Simulation summary

rhombohedral Co9 La2 Y1 (R-3m) by r2SCAN (remark: elastically unstable) -> density 8.04 g/cm³
gamma-SnF2 by r2SCAN -> density 4.74 g/cm³ [experimental value: SnF2 (monoclinic, C2/c): density = 4.8749 g/cm³ (single crystal, 293 K, buoyancy)]
monoclinic Au1 Nb1 O8 P2 (C2/m) by r2SCAN -> density 4.12 g/cm³
tetragonal Au2 Mg1 Zn2 (I4/mmm) by r2SCAN (remark: elastically unstable) -> density 10.5 g/cm³